First-principles data

Within PET-MAD-S 1.6 (machine-learned potential), hexagonal Ni₆Ge₂P in P6̄2m is found to have a cell volume per atom of 11.5 Å³ per atom.

Within LDA, rhombohedral Al₄C₃ (+1.5% equibiaxial strain in (0001)) is found to have a reciprocal of the direction-averaged inverse hole effective mass of 0.794 m_e, a strain-induced change in total energy of 6.783 meV per atom and an average of the two in-plane principal stresses (tension taken as positive) of 6.362 GPa.

Within PBEsol, monoclinic ordered LiCl₀.₂₅I₀.₇₅ in Cm (at a pressure of 0.5 GPa) is found to have a cell volume per atom of 28.1 Å³ per atom.

Within AM05, tetragonal hafnium vanadium oxide (HfV₃O₈) in P4̄m2 is found to have a cell volume per atom of 9.6 Å³ per atom.

monoclinic platinum cobalt nickel silicide (PtCo₂NiSi₄) in Pm was studied in PBEsol (remark: doubtful: it includes the strain energy of another functional's geometry), where its ΔEf equals -0.66 eV per atom.

Janus SnSSe in P3m1 (+2.4% biaxial strain in the (0001) plane) was studied in SevenNet-0+D3(BJ) (machine-learned potential), where its cell volume per atom equals 23.8 Å³ per atom.

trigonal MgZn₃S₂Te₂ in P3m1 was studied in PBEsol, where its reciprocal of the direction-averaged inverse hole effective mass equals 0.234 m_e.

orthorhombic Ag-Y-Zn-In compound AgY₂Zn₈In in Pmmm was studied in PBE, where its density of states within about 0.4 eV of the Fermi energy equals 0.448 states/eV per atom.

Within PBEsol, cubic copper nickel antimonide (Cu₂NiSb) in Fm3̄m is found to have a density of 9.307 g/cm^3, a mean nearest-neighbour (NN) spacing of 2.612 angstrom, a lattice constant a of 6.032 angstrom and an average distance from the Sb site to its 8 nearest neighbors of 2.612 angstrom.

tetragonal SiIn in I4̄m2 (at a pressure of 0.5 GPa) was studied in PW91, where its density of states within about 0.2 eV of the Fermi energy equals 0.519 states/eV per atom and its mean Fermi speed equals 9.963 10⁵ m/s.

Within PBEsol, trigonal strontium calcium fluoride (SrCa₂F₆) in P3̄m1 (-3.6% equibiaxial strain in (0001)) is found to have a lowest zone-center optical phonon frequency (negative if imaginary) of 97.91 cm-1 and a mean high-frequency relative permittivity of 2.341.

orthorhombic Zn₂SbTaAs₄ in Pmm2 was studied in HSE06, where its computed band-gap energy equals 0.00 eV.

Within MACE-MPA-0 (machine-learned potential), trigonal HfV₅CN₅ in P3m1 (-1.2% equibiaxial strain in (0001)) is found to have a strain-induced change in total energy of 3.233 meV per atom and an average of the two in-plane principal stresses (tension taken as positive) of -4.593 GPa.

Within PBE, YScGaN3 in P3m1 (on the lattice of YScInN3) is found to have a lowest zone-center optical phonon frequency (negative if imaginary) of -48.58 cm-1 and a mean high-frequency relative permittivity of 10.04.

Within r2SCAN, monoclinic Zr₃Ge₃N₈ in C2 (+1% equibiaxial strain in (100)) is found to have a distance from zirconium to the furthest atom in its first coordination sphere of 2.190 angstrom and an ε⊥ (normal to the (100) plane) of -1.431 %.

Li2TaNbO6 in I4mm (-0.75% biaxial strain in the (001) plane) was studied in GW (G0W0@PBE), where its computed direct band gap equals 3.706 eV.